First-principles data

Na2CuCl3 (P-3m1) by optB88-vdW (remark: without LO-TO splitting) → top optical phonon 255 cm-1
ZrSSe, free-standing 2D crystal, lattice fixed to that of SnSSe by GGA-PBE (remark: without LO-TO splitting) → top optical phonon 303 cm-1
CdZnSSe (P3m1), ε_[0001] = -0.8%, uniaxial by Stillinger-Weber (force field) (remark: without LO-TO splitting) → top optical phonon 426 cm-1
Sr2H2ClBr (P4mm), at a pressure of 16 GPa by GGA-PBEsol (remark: without LO-TO splitting) → top optical phonon 1141 cm-1
TaAl (Cmmm) by rev-vdW-DF2 (remark: without LO-TO splitting) → top optical phonon 302 cm-1
AuZnGa (F-43m) by GGA-PBEsol (remark: without LO-TO splitting) → top optical phonon 157 cm-1
HfAg3C (Pm-3m) by GGA-PBEsol (remark: without LO-TO splitting) → top optical phonon 475 cm-1
InAlSb2 (P-4m2) by GGA-PBE (remark: without LO-TO splitting) → top optical phonon 298 cm-1